Relaxed structures from a DFT study of Sn on Ga's site next to a vacancy of Ga in GaAs (F-43m)

They can include metastable forms and reference structures, such as a clean host or a free molecule. Learned potentials proposed many of the starting structures, and made any amorphous part.

A periodic cell (As108Ga106Sn, charge -2), relaxed in HSE06:
215
Lattice="0 0 -17.0037 17.0042 0 0 0 -17.0043 0" pbc="T T T"
Ga 8.493 -14.177 -16.998
Ga 14.148 -14.148 -16.983
Ga 14.177 -8.493 -16.998
Ga 0.078 -5.605 -16.91
Ga 5.605 -0.078 -16.91
As 1.576 -4.089 -15.755
As 4.089 -1.576 -15.755
As 7.079 -15.596 -15.595
As 12.746 -15.592 -15.586
As 4.26 -12.751 -15.586
As 9.915 -12.75 -15.588
As 15.592 -12.746 -15.586
As 1.421 -9.907 -15.59
As 7.079 -9.907 -15.589
As 12.75 -9.915 -15.588
As 9.907 -7.079 -15.589
As 15.596 -7.079 -15.595
As 4.24 -7.041 -15.598
As 12.751 -4.26 -15.586
As 7.042 -4.24 -15.598
As 9.907 -1.421 -15.59
As 1.5 -15.556 -15.513
As 15.556 -1.5 -15.513
Ga 14.163 -17.002 -14.159
Ga 5.676 -14.182 -14.169
Ga 11.33 -14.168 -14.167
Ga 17.002 -14.163 -14.159
Ga 2.835 -11.33 -14.178
Ga 8.494 -11.328 -14.175
Ga 14.168 -11.33 -14.167
Ga 0 -8.489 -14.167
Ga 5.644 -8.47 -14.196
Ga 11.328 -8.494 -14.175
Ga 14.182 -5.676 -14.169
Ga 2.748 -5.591 -14.247
Ga 8.47 -5.644 -14.196
Ga 0.103 -2.966 -14.204
Ga 11.33 -2.835 -14.178
Ga 5.592 -2.748 -14.247
Ga 2.967 -0.103 -14.204
Ga 8.489 0 -14.167
As 9.918 -15.588 -12.752
As 12.753 -12.753 -12.752
As 7.085 -12.749 -12.754
As 4.251 -9.909 -12.762
As 9.915 -9.915 -12.755
As 15.588 -9.918 -12.752
As 1.425 -7.072 -12.766
As 7.076 -7.076 -12.763
As 12.749 -7.085 -12.754
As 9.909 -4.251 -12.762
As 4.243 -4.243 -12.795
As 1.426 -1.426 -12.781
As 7.073 -1.425 -12.766
As 4.256 -15.59 -12.749
As 15.593 -15.593 -12.748
As 1.422 -12.748 -12.749
As 15.589 -4.256 -12.749
As 12.748 -1.422 -12.749
Ga 5.645 -5.645 -11.365
Ga 2.841 -2.841 -11.363
Ga 0.025 -0.025 -11.352
Ga 2.841 -14.178 -11.338
Ga 8.5 -14.169 -11.337
Ga 14.173 -14.173 -11.335
Ga 0.002 -11.332 -11.333
Ga 5.663 -11.33 -11.343
Ga 11.333 -11.333 -11.338
Ga 2.827 -8.491 -11.347
Ga 8.491 -8.491 -11.347
Ga 14.169 -8.5 -11.337
Ga 0.002 -5.678 -11.34
Ga 11.33 -5.663 -11.343
Ga 8.491 -2.827 -11.347
Ga 14.178 -2.841 -11.338
Ga 5.678 -0.002 -11.34
Ga 11.332 -0.002 -11.333
As 1.419 -15.593 -9.922
As 7.088 -15.586 -9.915
As 12.755 -15.59 -9.917
As 4.252 -12.751 -9.92
As 9.919 -12.752 -9.919
As 15.59 -12.755 -9.917
As 1.421 -9.917 -9.919
As 7.083 -9.916 -9.924
As 12.752 -9.919 -9.919
As 4.251 -7.079 -9.929
As 9.916 -7.083 -9.924
As 15.586 -7.088 -9.915
As 1.42 -4.251 -9.926
As 7.079 -4.251 -9.929
As 12.751 -4.252 -9.92
As 4.251 -1.42 -9.926
As 9.917 -1.421 -9.919
As 15.593 -1.419 -9.922
Ga 0.006 -14.176 -8.502
Ga 5.666 -14.173 -8.5
Ga 11.335 -14.172 -8.502
Ga 2.835 -11.338 -8.501
Ga 8.498 -11.335 -8.503
Ga 14.172 -11.335 -8.502
Ga 0.005 -8.5 -8.5
Ga 5.664 -8.497 -8.508
Ga 11.335 -8.499 -8.503
Ga 2.837 -5.665 -8.504
Ga 8.497 -5.664 -8.508
Ga 14.173 -5.666 -8.5
Ga 0.009 -2.838 -8.502
Ga 5.665 -2.837 -8.504
Ga 11.337 -2.836 -8.501
Ga 2.838 -0.009 -8.502
Ga 8.5 -0.005 -8.5
Ga 14.176 -0.006 -8.502
As 4.254 -15.593 -7.082
As 9.916 -15.588 -7.085
As 15.591 -15.591 -7.085
As 1.421 -12.758 -7.081
As 7.085 -12.754 -7.084
As 12.753 -12.753 -7.085
As 4.252 -9.919 -7.087
As 9.919 -9.919 -7.086
As 15.588 -9.916 -7.085
As 1.419 -7.085 -7.085
As 7.085 -7.085 -7.09
As 12.754 -7.085 -7.084
As 4.252 -4.252 -7.082
As 9.919 -4.252 -7.087
As 15.593 -4.254 -7.082
As 1.423 -1.423 -7.08
As 7.084 -1.419 -7.085
As 12.758 -1.421 -7.081
Ga 2.836 -14.183 -5.657
Ga 8.495 -14.178 -5.662
Ga 14.174 -14.174 -5.672
Ga 0.008 -11.328 -5.67
Ga 5.666 -11.338 -5.665
Ga 11.336 -11.336 -5.666
Ga 2.843 -8.495 -5.663
Ga 8.501 -8.501 -5.668
Ga 14.178 -8.495 -5.662
Ga 0.019 -5.658 -5.654
Ga 5.671 -5.671 -5.66
Ga 11.338 -5.666 -5.665
Ga 8.495 -2.843 -5.663
Ga 14.183 -2.836 -5.658
Ga 0.005 -0.005 -5.661
Ga 5.658 -0.019 -5.654
Ga 11.328 -0.008 -5.67
Ga 2.839 -2.839 -5.644
As 12.745 -15.587 -4.26
As 9.918 -12.755 -4.251
As 15.587 -12.745 -4.26
As 7.085 -9.92 -4.251
As 12.755 -9.918 -4.251
As 9.92 -7.085 -4.251
As 1.434 -15.612 -4.238
As 7.081 -15.594 -4.247
As 4.254 -12.759 -4.246
As 1.418 -9.912 -4.247
As 4.247 -7.08 -4.248
As 15.594 -7.081 -4.247
As 1.432 -4.264 -4.233
As 12.759 -4.254 -4.246
As 7.08 -4.247 -4.248
As 4.264 -1.432 -4.233
As 9.912 -1.418 -4.247
As 15.612 -1.434 -4.238
Ga 0.027 -14.154 -2.865
Ga 14.154 -0.027 -2.865
Ga 5.653 -14.194 -2.817
Ga 11.329 -14.177 -2.831
Ga 2.842 -11.33 -2.833
Ga 8.497 -11.338 -2.832
Ga 14.177 -11.329 -2.831
Ga 0.024 -8.475 -2.814
Ga 5.671 -8.489 -2.837
Ga 11.338 -8.497 -2.832
Ga 8.489 -5.671 -2.837
Ga 14.194 -5.653 -2.817
Ga 2.926 -5.605 -2.769
Ga 5.605 -2.926 -2.769
Ga 0.081 -2.791 -2.783
Ga 11.33 -2.842 -2.833
Ga 2.791 -0.081 -2.783
Ga 8.475 -0.024 -2.814
As 15.529 -15.529 -1.476
As 4.257 -15.631 -1.412
As 9.91 -15.593 -1.419
As 1.423 -12.752 -1.414
As 7.081 -12.758 -1.418
As 12.744 -12.744 -1.421
As 4.25 -9.908 -1.416
As 9.912 -9.912 -1.418
As 15.593 -9.91 -1.419
As 7.066 -7.066 -1.411
As 12.758 -7.081 -1.418
As 1.424 -7.046 -1.414
As 15.63 -4.257 -1.412
As 9.908 -4.25 -1.416
As 7.046 -1.424 -1.414
As 12.752 -1.423 -1.414
As 4.084 -4.084 -1.281
As 1.701 -1.701 -1.294
Ga 5.583 -5.583 -0.088
Sn 0.091 -0.091 -0.08
Ga 2.869 -14.176 -0.023
Ga 0.008 -11.325 -0.001
Ga 5.669 -11.328 -0.004
Ga 11.327 -11.327 0
Ga 2.835 -8.465 -0.004
Ga 8.485 -8.485 -0.011
Ga 11.328 -5.669 -0.004
Ga 14.176 -2.869 -0.023
Ga 8.466 -2.835 -0.004
Ga 11.325 -0.008 -0.001

A periodic cell (As108Ga106Sn, net moment 2 μB), relaxed in HSE06:
215
Lattice="0 0 -17.0037 17.0042 0 0 0 -17.0043 0" pbc="T T T"
Ga 14.147 -14.143 -16.984
Ga 2.843 -8.485 -17
Ga 8.496 -8.492 -17.001
Ga 0.068 -5.601 -16.983
Ga 8.489 -2.839 -17
Ga 5.605 -0.062 -16.986
As 1.582 -4.149 -15.689
As 4.155 -1.571 -15.684
As 7.059 -15.614 -15.593
As 12.748 -15.589 -15.587
As 9.912 -12.757 -15.589
As 4.26 -12.746 -15.586
As 15.592 -12.744 -15.587
As 1.422 -9.911 -15.588
As 7.088 -9.915 -15.585
As 12.761 -9.908 -15.589
As 4.254 -7.078 -15.575
As 9.919 -7.084 -15.585
As 15.618 -7.055 -15.593
As 7.081 -4.251 -15.575
As 12.75 -4.257 -15.586
As 9.915 -1.419 -15.588
As 1.489 -15.545 -15.527
As 15.55 -1.486 -15.526
Ga 14.159 -16.99 -14.153
Ga 5.67 -14.179 -14.174
Ga 11.331 -14.168 -14.168
Ga 16.993 -14.154 -14.152
Ga 2.838 -11.33 -14.173
Ga 8.502 -11.335 -14.17
Ga 14.171 -11.328 -14.168
Ga 0.007 -8.489 -14.172
Ga 5.669 -8.497 -14.17
Ga 11.339 -8.498 -14.17
Ga 8.5 -5.665 -14.17
Ga 14.183 -5.667 -14.174
Ga 2.814 -5.631 -14.196
Ga 0.096 -2.894 -14.198
Ga 5.635 -2.814 -14.196
Ga 11.334 -2.834 -14.173
Ga 2.895 -0.089 -14.196
Ga 8.492 -0.004 -14.172
As 4.258 -15.605 -12.764
As 9.915 -15.589 -12.756
As 7.085 -12.755 -12.755
As 12.753 -12.75 -12.755
As 4.254 -9.918 -12.753
As 9.921 -9.917 -12.754
As 15.592 -9.912 -12.755
As 1.424 -7.077 -12.757
As 7.088 -7.084 -12.751
As 12.758 -7.081 -12.755
As 4.26 -4.258 -12.753
As 9.921 -4.251 -12.753
As 15.61 -4.254 -12.766
As 1.424 -1.421 -12.751
As 7.079 -1.421 -12.758
As 15.591 -15.587 -12.745
As 1.423 -12.747 -12.749
As 12.751 -1.42 -12.75
Ga 2.835 -14.184 -11.344
Ga 8.501 -14.17 -11.336
Ga 14.169 -14.165 -11.333
Ga 0.003 -11.328 -11.334
Ga 5.668 -11.336 -11.337
Ga 11.336 -11.332 -11.336
Ga 2.839 -8.495 -11.34
Ga 8.503 -8.499 -11.335
Ga 14.173 -8.497 -11.336
Ga 0.009 -5.671 -11.335
Ga 5.67 -5.666 -11.335
Ga 11.34 -5.664 -11.337
Ga 2.847 -2.843 -11.34
Ga 8.498 -2.836 -11.34
Ga 14.188 -2.832 -11.345
Ga 0.009 -0.006 -11.334
Ga 5.674 -0.005 -11.335
Ga 11.332 0 -11.335
As 1.42 -15.588 -9.918
As 7.086 -15.586 -9.918
As 12.751 -15.586 -9.921
As 4.252 -12.757 -9.923
As 9.918 -12.75 -9.92
As 15.589 -12.748 -9.921
As 1.421 -9.913 -9.919
As 7.085 -9.918 -9.918
As 12.754 -9.915 -9.92
As 4.255 -7.085 -9.917
As 9.921 -7.082 -9.918
As 15.589 -7.082 -9.918
As 7.088 -4.251 -9.917
As 1.421 -4.25 -9.918
As 12.761 -4.248 -9.924
As 4.254 -1.418 -9.918
As 9.916 -1.418 -9.92
As 15.592 -1.416 -9.918
Ga 0.002 -14.166 -8.504
Ga 5.667 -14.171 -8.5
Ga 11.334 -14.168 -8.503
Ga 2.834 -11.335 -8.502
Ga 8.501 -11.334 -8.501
Ga 14.171 -11.331 -8.503
Ga 0.005 -8.496 -8.502
Ga 5.668 -8.5 -8.499
Ga 11.337 -8.497 -8.501
Ga 2.838 -5.667 -8.501
Ga 8.504 -5.665 -8.498
Ga 14.174 -5.663 -8.5
Ga 0.007 -2.833 -8.499
Ga 5.671 -2.835 -8.501
Ga 11.338 -2.83 -8.502
Ga 2.837 -0.004 -8.499
Ga 8.5 -0.001 -8.502
Ga 14.169 0.001 -8.504
As 4.252 -15.587 -7.083
As 9.914 -15.584 -7.088
As 15.585 -15.582 -7.092
As 1.42 -12.752 -7.084
As 7.083 -12.75 -7.084
As 12.751 -12.747 -7.088
As 4.252 -9.914 -7.078
As 9.918 -9.915 -7.085
As 15.587 -9.91 -7.088
As 1.419 -7.08 -7.083
As 7.085 -7.081 -7.081
As 12.754 -7.08 -7.084
As 4.252 -4.249 -7.085
As 9.917 -4.248 -7.078
As 15.591 -4.248 -7.083
As 1.42 -1.416 -7.08
As 7.084 -1.416 -7.083
As 12.756 -1.416 -7.083
Ga 17.001 -16.997 -5.673
Ga 2.836 -14.173 -5.664
Ga 8.498 -14.169 -5.666
Ga 14.17 -14.166 -5.676
Ga 0.004 -11.324 -5.676
Ga 5.666 -11.335 -5.663
Ga 11.335 -11.331 -5.668
Ga 2.834 -8.489 -5.657
Ga 8.502 -8.498 -5.664
Ga 14.173 -8.494 -5.666
Ga 0.007 -5.66 -5.662
Ga 5.665 -5.662 -5.662
Ga 11.339 -5.663 -5.662
Ga 2.84 -2.836 -5.659
Ga 8.492 -2.83 -5.657
Ga 14.177 -2.832 -5.663
Ga 5.664 -0.004 -5.663
Ga 11.327 -0.001 -5.676
As 1.42 -15.596 -4.252
As 12.739 -15.578 -4.264
As 9.915 -12.748 -4.252
As 15.581 -12.735 -4.264
As 12.751 -9.912 -4.252
As 15.6 -1.417 -4.251
As 7.083 -15.588 -4.25
As 4.251 -12.756 -4.247
As 1.419 -9.913 -4.248
As 7.083 -9.914 -4.248
As 4.25 -7.063 -4.233
As 9.917 -7.079 -4.247
As 15.591 -7.079 -4.25
As 1.412 -4.24 -4.244
As 7.066 -4.246 -4.232
As 12.76 -4.248 -4.247
As 4.244 -1.408 -4.245
As 9.917 -1.415 -4.248
Ga 0.021 -14.141 -2.873
Ga 14.145 -0.017 -2.873
Ga 5.659 -14.184 -2.827
Ga 11.328 -14.167 -2.834
Ga 2.84 -11.33 -2.834
Ga 8.498 -11.334 -2.831
Ga 14.171 -11.324 -2.834
Ga 0.006 -8.49 -2.83
Ga 5.666 -8.492 -2.829
Ga 11.338 -8.494 -2.831
Ga 8.495 -5.662 -2.828
Ga 14.188 -5.654 -2.827
Ga 2.834 -5.625 -2.797
Ga 0.061 -2.764 -2.801
Ga 5.627 -2.831 -2.797
Ga 11.334 -2.836 -2.834
Ga 2.767 -0.056 -2.803
Ga 8.494 -0.002 -2.83
As 15.523 -15.519 -1.489
As 4.238 -15.618 -1.429
As 9.915 -15.588 -1.417
As 7.08 -12.757 -1.418
As 1.42 -12.749 -1.417
As 12.745 -12.741 -1.421
As 4.252 -9.914 -1.414
As 9.914 -9.91 -1.417
As 15.591 -9.912 -1.417
As 1.419 -7.074 -1.412
As 7.077 -7.073 -1.412
As 12.761 -7.076 -1.417
As 9.917 -4.248 -1.414
As 15.624 -4.235 -1.428
As 7.077 -1.415 -1.412
As 12.753 -1.417 -1.417
As 4.195 -4.193 -1.333
As 1.688 -1.682 -1.309
Sn 0.077 -0.073 -0.093
Ga 2.87 -14.16 -0.023
Ga 8.485 -14.184 -0.001
Ga 0.008 -11.326 -0.002
Ga 5.674 -11.329 -0.001
Ga 11.329 -11.326 0
Ga 14.188 -8.481 -0.001
Ga 11.333 -5.67 0
Ga 5.644 -5.641 0.001
Ga 14.164 -2.866 -0.023
Ga 11.329 -0.005 -0.002

A periodic cell (As108Ga106Sn, charge -1, net moment 1 μB), relaxed in HSE06:
215
Lattice="0 0 -17.0037 17.0042 0 0 0 -17.0043 0" pbc="T T T"
Ga 14.142 -14.143 -16.984
Ga 14.188 -8.482 -16.998
Ga 0.098 -5.578 -16.921
As 1.601 -4.063 -15.718
As 7.064 -15.612 -15.601
As 12.744 -15.591 -15.587
As 9.909 -12.756 -15.592
As 4.257 -12.746 -15.59
As 15.587 -12.742 -15.589
As 1.42 -9.906 -15.591
As 7.079 -9.909 -15.59
As 12.756 -9.912 -15.591
As 9.914 -7.087 -15.59
As 15.614 -7.06 -15.595
As 4.245 -7.045 -15.595
As 7.068 -4.27 -15.608
As 12.75 -4.262 -15.587
As 4.216 -1.479 -15.63
As 9.915 -1.423 -15.593
As 1.471 -15.54 -15.533
As 15.548 -1.498 -15.511
Ga 14.156 -16.999 -14.157
Ga 5.662 -14.185 -14.182
Ga 11.326 -14.171 -14.171
Ga 16.985 -14.152 -14.151
Ga 2.832 -11.327 -14.177
Ga 8.491 -11.335 -14.178
Ga 14.165 -11.329 -14.167
Ga -0.001 -8.49 -14.168
Ga 5.647 -8.476 -14.193
Ga 11.331 -8.502 -14.174
Ga 8.489 -5.664 -14.185
Ga 14.178 -5.68 -14.169
Ga 2.751 -5.609 -14.237
Ga 0.079 -2.968 -14.195
Ga 5.642 -2.859 -14.196
Ga 11.333 -2.84 -14.176
Ga 2.848 -0.073 -14.172
Ga 8.49 -0.012 -14.178
As 4.25 -15.605 -12.762
As 9.909 -15.594 -12.758
As 7.077 -12.761 -12.762
As 12.748 -12.755 -12.755
As 4.25 -9.912 -12.762
As 9.913 -9.923 -12.758
As 15.586 -9.917 -12.754
As 1.422 -7.078 -12.761
As 7.08 -7.085 -12.76
As 12.749 -7.09 -12.755
As 4.234 -4.272 -12.767
As 9.915 -4.256 -12.759
As 1.395 -1.442 -12.755
As 7.072 -1.429 -12.767
As 15.586 -15.591 -12.746
As 1.419 -12.746 -12.75
As 15.581 -4.263 -12.743
As 12.746 -1.423 -12.748
Ga 2.829 -14.182 -11.341
Ga 8.495 -14.174 -11.341
Ga 14.166 -14.17 -11.334
Ga -0.001 -11.329 -11.332
Ga 5.661 -11.336 -11.348
Ga 11.331 -11.336 -11.339
Ga 2.829 -8.495 -11.345
Ga 8.495 -8.5 -11.344
Ga 14.169 -8.502 -11.335
Ga 0 -5.681 -11.337
Ga 5.658 -5.666 -11.347
Ga 11.334 -5.669 -11.339
Ga 2.842 -2.842 -11.347
Ga 8.495 -2.841 -11.344
Ga 14.174 -2.841 -11.334
Ga 0.006 -0.014 -11.335
Ga 5.667 -0.013 -11.339
Ga 11.327 -0.005 -11.336
As 1.415 -15.591 -9.918
As 7.081 -15.592 -9.924
As 12.749 -15.591 -9.921
As 4.249 -12.757 -9.926
As 9.915 -12.756 -9.924
As 15.586 -12.753 -9.919
As 1.419 -9.916 -9.918
As 7.082 -9.924 -9.927
As 12.751 -9.921 -9.92
As 4.25 -7.087 -9.922
As 9.917 -7.088 -9.923
As 15.586 -7.089 -9.913
As 1.418 -4.255 -9.923
As 7.082 -4.256 -9.923
As 12.753 -4.255 -9.918
As 4.25 -1.423 -9.918
As 9.915 -1.423 -9.921
As 15.586 -1.421 -9.916
Ga 0.001 -14.169 -8.5
Ga 5.663 -14.176 -8.504
Ga 11.333 -14.172 -8.505
Ga 2.832 -11.337 -8.501
Ga 8.498 -11.338 -8.506
Ga 14.17 -11.334 -8.501
Ga 0.005 -8.498 -8.497
Ga 5.666 -8.505 -8.506
Ga 11.336 -8.501 -8.503
Ga 2.837 -5.667 -8.502
Ga 8.502 -5.67 -8.504
Ga 14.175 -5.667 -8.497
Ga 0.007 -2.838 -8.5
Ga 5.668 -2.841 -8.5
Ga 11.338 -2.838 -8.501
Ga 2.834 -0.007 -8.499
Ga 8.496 -0.007 -8.505
Ga 14.169 -0.004 -8.502
As 4.252 -15.593 -7.084
As 9.913 -15.589 -7.092
As 15.586 -15.589 -7.088
As 1.419 -12.754 -7.081
As 7.082 -12.756 -7.09
As 12.751 -12.753 -7.088
As 4.249 -9.917 -7.083
As 9.918 -9.921 -7.089
As 15.588 -9.915 -7.085
As 1.42 -7.081 -7.08
As 7.085 -7.09 -7.091
As 12.755 -7.085 -7.083
As 4.252 -4.254 -7.083
As 9.922 -4.254 -7.086
As 15.595 -4.253 -7.078
As 1.42 -1.422 -7.08
As 7.085 -1.42 -7.086
As 12.759 -1.423 -7.081
Ga 2.835 -14.179 -5.663
Ga 8.497 -14.175 -5.669
Ga 14.172 -14.17 -5.674
Ga 0.008 -11.322 -5.668
Ga 5.667 -11.337 -5.669
Ga 11.337 -11.335 -5.669
Ga 2.843 -8.485 -5.654
Ga 8.503 -8.503 -5.669
Ga 14.178 -8.494 -5.661
Ga 5.672 -5.675 -5.664
Ga 11.342 -5.667 -5.664
Ga 8.499 -2.843 -5.668
Ga 14.185 -2.835 -5.655
Ga -0.001 -0.002 -5.668
Ga 5.659 -0.018 -5.659
Ga 11.328 -0.007 -5.677
Ga 0.021 -5.655 -5.649
Ga 2.841 -2.837 -5.649
As 7.083 -15.593 -4.255
As 12.741 -15.584 -4.265
As 4.25 -12.754 -4.252
As 9.917 -12.753 -4.255
As 15.585 -12.739 -4.262
As 7.084 -9.92 -4.254
As 12.756 -9.916 -4.252
As 9.923 -7.086 -4.252
As 7.086 -4.253 -4.257
As 9.918 -1.421 -4.255
As 1.426 -15.606 -4.249
As 1.42 -9.906 -4.244
As 4.248 -7.063 -4.233
As 15.597 -7.078 -4.245
As 1.437 -4.254 -4.227
As 12.763 -4.253 -4.244
As 4.265 -1.431 -4.237
As 15.615 -1.429 -4.235
Ga 0.023 -14.15 -2.871
Ga 14.148 -0.025 -2.872
Ga 5.661 -14.182 -2.835
Ga 11.331 -14.171 -2.836
Ga 2.841 -11.327 -2.834
Ga 8.5 -11.336 -2.837
Ga 14.179 -11.322 -2.832
Ga 0.027 -8.467 -2.812
Ga 5.671 -8.49 -2.839
Ga 11.342 -8.496 -2.833
Ga 8.492 -5.674 -2.84
Ga 14.199 -5.651 -2.817
Ga 2.92 -5.582 -2.751
Ga 5.613 -2.931 -2.792
Ga 0.084 -2.786 -2.78
Ga 11.332 -2.842 -2.835
Ga 2.777 -0.079 -2.807
Ga 8.491 -0.014 -2.834
As 15.517 -15.52 -1.485
As 4.236 -15.614 -1.444
As 9.914 -15.592 -1.423
As 1.42 -12.75 -1.418
As 7.079 -12.756 -1.422
As 12.744 -12.74 -1.424
As 4.25 -9.907 -1.417
As 9.913 -9.912 -1.42
As 15.597 -9.904 -1.418
As 7.072 -7.073 -1.415
As 12.763 -7.078 -1.418
As 1.434 -7.037 -1.405
As 9.911 -4.253 -1.419
As 15.635 -4.246 -1.408
As 7.072 -1.442 -1.445
As 12.752 -1.422 -1.417
As 4.119 -4.062 -1.258
As 1.706 -1.679 -1.285
Ga 5.593 -5.602 -0.089
Sn 0.064 -0.087 -0.092
Ga 2.869 -14.164 -0.025
Ga 8.489 -14.181 -0.007
Ga 0.008 -11.323 -0.002
Ga 5.67 -11.325 -0.008
Ga 11.327 -11.326 -0.003
Ga 2.839 -8.468 0
Ga 8.488 -8.49 -0.01
Ga 11.33 -5.671 -0.004
Ga 14.17 -2.867 -0.021
Ga 8.481 -2.837 -0.002
Ga 5.637 -0.048 -0.027
Ga 11.329 -0.007 -0.005
